Calculated properties

r2SCAN+rVV10, against HSE06's band edges run on tetragonal Cd3ZnTe4 [I-42m], Ag-for-Cd substitution (Ag_Cd) finished: acceptor charge transition level referenced to the VBM = 0.16 eV, deepest defect level measured from the nearest band edge = 0.16 eV
r2SCAN run on orthorhombic TbRuCu [Imma] finished: formation energy per atom = -0.32 eV per atom
r2SCAN run on orthorhombic TaFeSi(101) surface [Pnma] finished: work function φ = 4.33 eV
r2SCAN run on Hf5TaC4 [C2/m], dilute B solute finished: solution energy of B on the C site = -1.52 eV, E_sol(B_C) at the solubility limit = 0.33 eV, ΔV per B-for-C substitution = 2.9 Å3
rev-vdW-DF2 run on orthorhombic TaTe3 [Cmcm] finished: formation energy per atom = -0.28 eV per atom
PBEsol run on antiperovskite Ni3InN finished: mass density = 9.09 g/cm^3, energy relative to competing phases = -20 meV atom⁻¹, DOS(E_F) = 0.34 per eV per atom
r2SCAN+rVV10 run on AgRuF7 [P21/c] finished: mass density = 4.65 g/cm^3, energy relative to competing phases = -2 meV atom⁻¹, energy of cohesion = 3.56 eV per atom
r2SCAN run on trigonal Sc15MgC8 [P3m1] finished: G = 34 GPa, Young's modulus = 89 GPa
r2SCAN+U run on Ni2V4O9 [Cc], (010) surface finished: H2O adsorption energy (ΔE_ads) at a cationic metal or metalloid center = -1.46 eV, CO adsorption energy (ΔE_ads) at a cationic metal or metalloid center = -0.95 eV, E_ads(CO) − E_ads(H2O) on a metal or metalloid ion = 0.51 eV
r2SCAN+U run on Sr5La5CuNi4O20 [P1] (remark: the magnetic order is undecided) finished: magnetic moment per atom = 0.06 μB per atom
r2SCAN run on orthorhombic Ca5LaPd6(010) surface [Cmmm] finished: r²SCAN adsorption energy of H = -0.50 eV, adsorption energy of CO calculated with the r²SCAN functional = -1.18 eV, r2SCAN adsorption energy of H relative to that of CO = 0.67 eV
r2SCAN run on cubic Ti2WGa(331) surface [Fm-3m] finished: surface formation energy = 2.41 J/m²
r2SCAN run on monoclinic Ag2MgSiS4(032) surface [Pc] (remark: perhaps lowered by a distortion) finished: surface formation energy = 0.41 J/m²
HSE06 run on ilmenite-type ZnMnO3 finished: calculated band gap E_g = 3.38 eV
DD-r2SCANH with spin-orbit coupling run on monoclinic Cu2Ga2TeSe3 [C2] finished: calculated band gap E_g = 1.10 eV
r2SCAN run on Li24Nb7WO32 [Cm] finished: calculated band gap E_g = 0.55 eV
r2SCAN run on monoclinic Ti5NbO12 [C2/m] (remark: the magnetic order is undecided) finished: magnetic moment per atom = 0.05 μB per atom
r2SCAN run on orthorhombic AgSbTe [Pnma] finished: mass density = 5.93 g/cm^3, energy relative to competing phases = 25 meV atom⁻¹, energy of cohesion = 2.62 eV per atom
r2SCAN run on monoclinic Ba3Pt4Bi4 [C2/m] finished: volume per atom = 29.5 Å3/atom
r2SCANh run on Ag7Cd4ZnGe4S16 [P1] finished: magnetic moment per atom = 0.02 μB per atom
r2SCAN run on rhombohedral RbYO2 [R-3m] finished: mass density = 5.02 g/cm^3, energy relative to competing phases = -115 meV atom⁻¹, energy of cohesion = 5.59 eV per atom
r2SCAN run on β-diniobium nitride [P-31m], spin-restricted finished: volume per atom = 13.5 Å3/atom
r2SCAN run on Fe7Ni3 [C2/m] finished: magnetic moment per atom = 2.21 μB per atom; vs lab value: Fe0.7Ni0.3 (alloy): saturation moment per atom 2.272 μB (2 K, mean moment, mainly bcc with minor fcc before annealing)
r2SCAN run on CuInSnS4 [Imma], (211) surface finished: surface formation energy = 0.50 J/m²
HSE06 run on monoclinic BaO2·8H2O [C2/c] finished: calculated band gap E_g = 5.57 eV
r2SCANh run on monoclinic Bi24Ga7AsO48 [Cm] finished: calculated band gap E_g = 3.22 eV
r2SCAN run on tetragonal NpMgPd6 [P4/mmm] finished: volume per atom = 16.4 Å3/atom
r2SCAN+U run on tetragonal iron(II) aluminate [I41/amd] finished: calculated band gap E_g = 2.80 eV
HSE06 run on cubic In3AlAs4 [P-43m] finished: calculated lowest direct bandgap = 1.04 eV
HSE06, as a correction to r2SCAN+rVV10 run on tetragonal AgCuCdSiTe4(102) surface [I-4] finished: ionisation potential at the HSE06 level = 5.40 eV, electron affinity χ of the lowest-energy surface calculated with HSE06 = 4.23 eV
r2SCAN run on orthorhombic K2CuNbS4 [Fddd] finished: electronic contribution to the dielectric constant from r2SCAN = 4.25
r2SCAN run on T′-lanthanum cuprate [I4/mmm] finished: mass density = 6.69 g/cm^3, energy relative to competing phases = -7 meV atom⁻¹, energy of cohesion = 6.18 eV per atom; vs lab value: La2CuO4 (Cmce): density 7.03 g/cm³ (single crystal, annealed in N2)